Calculated properties

Calculations on SrAg2AuIn in Imm2 with DFT-r2SCAN yield an absolute value of eQV_zz/h at the indium nucleus of 127 MHz and a highest nuclear quadrupole resonance frequency of indium of 21.0 MHz. With DFT-r2SCAN, we obtain for Ti3ZnO in Cmcm an absolute value of eQV_zz/h at the oxygen nucleus of 0.625 MHz and a highest nuclear quadrupole resonance frequency of oxygen of 0.183 MHz. Calculations on C30H28Cl2N4O2Pt in P-1 with r2SCAN+rVV10 yield an absolute value of eQV_zz/h at the chlorine nucleus of 43.0 MHz and a highest nuclear quadrupole resonance frequency of chlorine of 21.5 MHz. Calculations on the Ba-Ca-Au-In compound BaCaAu2In in I-4m2 with DFT-r2SCAN yield an absolute value of eQV_zz/h at the calcium nucleus of 2.42 MHz, a highest nuclear quadrupole resonance frequency of calcium of 0.519 MHz, an EFG tensor eigenvalue Vzz for In of -1.00 ×10²¹ V/m², an asymmetry parameter of the electric field gradient at In of 0.00, an absolute value of eQV_zz/h at the indium nucleus of 18.8 MHz and a highest nuclear quadrupole resonance frequency of indium of 3.13 MHz. Calculations on rubidium hydroxide in Cmc21 with DFT-r2SCAN yield an absolute value of eQV_zz/h at the oxygen nucleus of 7.59 MHz, a highest nuclear quadrupole resonance frequency of oxygen of 2.28 MHz, an EFG tensor eigenvalue Vzz for H of 3.98 ×10²¹ V/m², an asymmetry parameter of the electric field gradient at H of 0.00, an absolute value of eQV_zz/h at the hydrogen nucleus of 0.275 MHz and a highest nuclear quadrupole resonance frequency of hydrogen of 0.206 MHz. With DFT-r2SCAN, we obtain for La2MgGa4Al3 in P-4m2 an absolute value of eQV_zz/h at the magnesium nucleus of 4.71 MHz and a highest nuclear quadrupole resonance frequency of magnesium of 1.41 MHz. Calculations on Sr2ZnSbAs in Cmc21 with r2SCAN+rVV10 yield an absolute value of eQV_zz/h at the antimony nucleus of 130 MHz, a highest nuclear quadrupole resonance frequency of antimony of 36.1 MHz, an EFG tensor eigenvalue Vzz for As of 10.7 ×10²¹ V/m², an asymmetry parameter of the electric field gradient at As of 0.67, an absolute value of eQV_zz/h at the arsenic nucleus of 80.6 MHz and a highest nuclear quadrupole resonance frequency of arsenic of 43.2 MHz. With DFT-r2SCAN, we obtain for Mg4Ir7As6 in Im-3m an absolute value of eQV_zz/h at the arsenic nucleus of 9.83 MHz and a highest nuclear quadrupole resonance frequency of arsenic of 4.92 MHz.